## amorphous In-Ga-Zn oxide (In:Ga:Zn = 4:2:3), Ga atom (bonded to 4 O; 2.52 Å from the defect) at interstitial H (charge -1; as H on metal; nearest metals Zn at 1.7 Å, In at 2.0 Å, Ga at 2.5 Å, Zn at 3.0 Å and In at 3.1 Å)
r2SCAN meta-GGA results
remark: not checked against measurements; a learned potential made the glass; usually not the lowest form at this charge; includes a lasting rearrangement of the glass; without the cell's charged background, about 0.2 eV higher per unit of positive charge; with the core hole its sign may differ
initial-state Ga 1s binding-energy shift (relative to its element's mean in the defect-free film): 0.12 eV
initial-state Ga 1s binding-energy shift (relative to the same atom without the defect): -0.17 eV

## gas-phase dissociative electron attachment e⁻ + Mg(EtCp) → Mg + EtCp⁻
r2SCAN-D4//ωB97X-D3(BJ) results
remark: not checked against measurements
thermochemical threshold energy at 0 K: 0.43 eV

## the gas-phase oxidative addition W(CO)5 + CH3OH → WH(CH3O)(CO)5
ωB97X-D3(BJ) results
reaction entropy at 298 K and 1 bar: -151.5 J/(mol K)
zero-point contribution to the reaction enthalpy: -6.7 kJ/mol

## wurtzite AlN with Sc on 8.33% of the cation sites, (0001) film at -1% biaxial strain, one quasi-random Al44Sc4N48 cell
DFT-LDA results
remark: not checked against measurements
static permittivity perpendicular to c (at fixed strain): 8.37
static permittivity along c (at fixed strain): 10.10

## single gas-phase pair of neutral Cu and Sb atoms, for the lowest-energy unrestricted determinant found
scalar-relativistic r2SCAN results
expectation value of S² (2.2 Å apart): 2.01

## H3O⁺-assisted hydrolysis of the Zr–N bond of ZrF3-NHZr(OH)3 (a model cluster for the oxidized zirconium nitride surface) in water, 3 extra explicit H2O, [etchant] = 1 M, hydrolysis pathway
r2SCAN-D4/SMD//B3LYP-D4 results
remark: this method missed its lab check; the metal has fewer neighbors than in many solids, so may react far more easily than its film; the metal may hold too few waters; ωB97M-V's barriers on metals are below measured ones; forms with a further bridge, which can be much lower, were left out
Gibbs energy barrier at 25 °C (largest rise from the reactants or any minimum reached first): 52.6 kJ/mol
log10 of the Eyring rate per bond in s⁻¹ (25 °C, 1 mol/L of etchant): 3.6

## SiO2(101) surface (α-cristobalite) bearing 4.9 OH/nm² as single silanols, reaction O-Hf(C5H5)(NMe2)2* → O-Hf(C5H5)(NMeCH2)* + HNMe2 (hydrogen transfer between ligands; following O-H* + HfCp(NMe2)3 → O-Hf(C5H5)(NMe2)2* + HNMe2; the grafted Hf is bonded to one O of the surface), 1.63 nm² surface cell
ωB97M-V//r2SCAN+rVV10 results
remark: not checked against measurements
activation barrier: 1.68 eV
reverse barrier (from the adsorbed products): 0.96 eV

## *CH3CH2CHC → *CH3CHCHC + *H over Ru(10-15)
RPBE//rev-vdW-DF2 results
activation barrier from the adsorbed reactant: 0.28 eV

## a-InGaZnO4 obtained at a quenching rate of 270 K ps⁻¹, In atom (bonded to 6 O; 3.79 Å from the defect) at an O vacancy (charge +2; the missing O was bonded to 1 In and 3 Zn; nearest metals Zn at 1.9 Å, Zn at 2.1 Å, In at 2.6 Å, Zn at 2.9 Å and Ga at 3.3 Å)
HSE06 on r2SCAN geometries results
remark: such values missed their lab check, which had only other elements; a learned potential made the glass; includes a lasting rearrangement of the glass; the sign means little, as η is near 1
quadrupole coupling C_Q of ¹¹⁵In: 216 MHz

## In2Bi [P63/mmc], r2SCAN-optimized geometry
HSE06 + Boltzmann transport with a constant relaxation time results
remark: the same calculation in r2SCAN missed its lab check on Hall coefficients for a constant mean free path; without dispersion, so weakly bound layers or chains may lie too far apart; a component's sign depends on the scattering that is assumed
ordinary weak-field Hall coefficient at 295 K (negative if electron-like) (field along a): -3.42 ×10⁻¹⁰ m³/C
ordinary weak-field Hall coefficient at 295 K (negative if electron-like) (field along c): 0.676 ×10⁻¹⁰ m³/C
ordinary weak-field Hall coefficient at 295 K (negative if electron-like) (averaged over directions): -2.06 ×10⁻¹⁰ m³/C

## gas-phase dissociative ionization e⁻ + CuCl(CNMe) → Cu(CNMe)⁺ + Cl + 2 e⁻, CNMe: methyl isocyanide
r2SCAN-D4//ωB97X-D3(BJ) results
remark: not checked against measurements
thermochemical threshold energy at 0 K: 11.12 eV

## 3C-SiC [F-43m], Ir on Si's site
HSE06 hybrid DFT results
emission width at 300 K (hole capture at charge 0): 0.39 eV

## Cu substituting for Sc at the coincidence interface of Al3Sc(111) with two sheets of graphene, area per solute 0.87 nm², commensurate at 3:16 surface cells, twist angle of 30°, in-plane strains of 1.8% and 1.8% in the graphene
rev-vdW-DF2 results
remark: the same calculation in r2SCAN missed its lab check; an idealized interface, with no sites tried inside the graphene
Rice-Wang change in the work of separation per solute atom (negative if embrittling) (solute on the Al3Sc fracture surface): 0.00 eV

## one Rh atom on free-standing monolayer 1H-MoS2 with one S vacancy in the upper face, at 2% biaxial tension, where it lands from below
r2SCAN+rVV10 results
Bader charge of Rh: 0.30 e
Hirshfeld moment of Rh: 0.72 μB
net spin moment: 1 μB
shortest Rh-S distance: 2.25 Å
shortest Rh-Mo distance: 2.68 Å

## an adlayer of SiH on Cu(111), 0.9 nm² cell
optB88-vdW//rev-vdW-DF2 results
mean formation energy per adsorbate (1.1 per nm², against SiH4(g) and H2(g)): 0.03 eV
mean formation energy per adsorbate (4.4 per nm², against SiH4(g) and H2(g)): -0.37 eV
mean formation energy per adsorbate (6.7 per nm², against SiH4(g) and H2(g)): -0.39 eV
mean formation energy per adsorbate (8.9 per nm², against SiH4(g) and H2(g)): -0.33 eV
mean formation energy per adsorbate (11.1 per nm², against SiH4(g) and H2(g)): -0.25 eV
mean formation energy per adsorbate (13.3 per nm², against SiH4(g) and H2(g)): -0.08 eV

## Ca/Zr co-substituted wurtzite GaN with cation-site fractions of 8.33% Ca and 8.33% Zr, (0001) film, in-plane biaxial strain 0%, a single quasi-random Ga40Ca4Zr4N48 configuration
r2SCAN meta-GGA results
remark: not checked against measurements
longitudinal sound speed along c at open circuit: 7.32 km/s